Compound & Space group & System & Functional & Result \\
\hline
MgCu2-type SrPd₂ & - & keeping the SrRh₂ lattice & GGA-PBEsol & mean distance to the nearest neighbour 2.852 Å; mean distance from the Pd site to its 6 nearest neighbours 2.696 Å \\
ordered Ge₀.₁₂₅Si₀.₈₇₅C & P3m1, No. 156 & [11̄00]–[0001] shear strain: +1.5% & GGA-PBE & mean distance to the nearest neighbour 1.898 Å; shortest distance from Si to its first shell of neighbours 1.882 Å; longest distance from Si to its first shell of neighbours 1.910 Å \\
Cs₂RbBiF₆ & Fm3̄m, No. 225 & (001) in-plane biaxial strain of +1.6%, no out-of-plane cell relaxation & r²SCAN & mean distance to the nearest neighbour 2.551 Å; shortest distance from Cs to its first shell of neighbours 3.503 Å; longest distance from Cs to its first shell of neighbours 3.529 Å \\
Ba₂ZrTiO₆ & P4mm, No. 99 & keeping the Pb₂ZrTiO₆ lattice & GGA-PBE & mean distance to the nearest neighbour 2.122 Å; mean distance from the Ba site to its 4 nearest neighbours 2.822 Å \\